First-principles data

* (010)-oriented InGaS$_{2}$ surface [P2$_{1}$/m], thickness t = 9.2 Å: DFT (PBEsol) CBM depth below vacuum 3.71 eV
* 8H-SiC [P6$_{3}$mc], selenium substituting for carbon (site 4 of 4), 3.12% Se doping: DD-PBE0 calculated largest eigenvalue gap in the neighborhood of the Fermi level 0.740 eV, calculated energy of the lowest unoccupied state relative to the highest occupied state 0.740 eV; vs observed: undoped SiC (8H, P63mc): band gap 2.86 eV (indirect, exciton gap)
* TiV$_{2}$Nb$_{2}$Cr$_{2}$ [C2/m]: HSE06 hybrid DFT formation energy 0.33 eV atom⁻¹
* MgAl$_{2}$O$_{4}$ [I4$_{1}$/amd], chromium substituting for magnesium, substitution level 1/4: LAK calculated largest eigenvalue gap in the neighborhood of the Fermi level 2.411 eV, calculated energy of the lowest unoccupied state relative to the highest occupied state 0.000 eV
* MgCdZnO$_{3}$ [P6$_{3}$mc], neutral zinc antisite on the cadmium site, 48-atom supercell, referenced to the pure elements: r2SCAN+rVV10 E$_{form}$ -1.12 eV
* WIrO4 [Cmmm], (010) surface, 10.0 Å film: DFT (PBEsol) workfunction 4.76 eV
* ScZr$_{9}$In$_{2}$ [P4/mmm], neutral scandium antisite on the indium site, 24-atom supercell, referenced to the pure elements: rSCAN (remark: doubtful: it includes the strain energy of another functional's geometry) E$_{form}$ 1.51 eV
* U$_{2}$SO$_{3}$Cl$_{4}$ [R3m]: HSE06+D3(BJ) calculated band gap E$_{g}$ 3.11 eV
* Hf$_{3}$Fe$_{2}$Cu [P4/mmm]: DFT (PBEsol) C$_{33}$ 263.7 GPa, C$_{44}$ 60.19 GPa, ν$_{VRH}$ 0.325, v$_{L}$ (polycrystal) 4.493 km s⁻¹, transverse sound velocity v$_{t}$ of the polycrystalline aggregate 2.287 km s⁻¹, Debye temperature from elastic constants 306.8 K
* Ta$_{3}$Mo$_{4}$, thin film exposing the (001) face, ~11 Å thick ({100} of the parent cubic lattice), outermost Mo replaced by Nb: r2SCAN meta-GGA workfunction 4.05 eV
* (101)-oriented Mg$_{5}$Y surface [P4/mmm], thickness t = 16.7 Å: HSE06 hybrid DFT (remark: doubtful: it includes the strain energy of another functional's geometry) E$_{surf}$ 0.92 J/m^2
* Cd7ZnSeTe7 [R3m], neutral Cd vacancy (site 3 of 7), 48-atom cell, from the pure elements: r2SCAN meta-GGA E$_{form}$ 2.84 eV